DFT results

1. As substituting for Ge in the film of an amorphous Ti$_{0.50}$(Si,Ge)0.50 contact on Si$_{0.5}$Ge$_{0.5}$ (site 3, 1 Ti and 3 Ge neighbors, sample 11): r2SCAN (VASP, unrelaxed) ΔE$_{seg}$ (bulk reference) -1.07 eV, electron Schottky barrier shift Δφ$_{Bn}$ -0.096 eV